Task: estimate the PW91 result for LaRh$_{2}$As$_{2}$ in P4/nmm, no. 129 ((001) in-plane biaxial strain of -0.75%).
Answer: D(E) averaged from about 0.2 eV below to about 0.2 eV above E$_{F}$ 0.646 states/eV per atom